First-principles data

A (1 1 0)-oriented surface of orthorhombic tin platinum sulfide (SnPtS4) [Imma, orthorhombic] (5.1 Å film) was studied in PBE0@PBE, where its calculated E_gap equals 1.6 eV.